Simulation summary

Q: What does GGA-PBEsol give for SnSrTa2O6 (P4/mmm)?
A: The volume is 13.0 Å³/atom.

Q: What does r²SCAN+D3(BJ) give for beta-magnesium dichloride?
A: The mean electron mass is 0.38 m_e.

Q: What does r²SCAN give for monoclinic PdPt₃SiGe₃ (#6) (under biaxial strain of -0.8% in the (010) plane)?
A: The density of states within about 0.2 eV of the Fermi level is 0.224 states/eV per atom.

Task: estimate the rev-vdW-DF2 result for orthorhombic Co₅CuSn₂ (#25) (remark: doubtful: it includes the strain energy of another functional's geometry).
Answer: energy of formation 0.08 eV/atom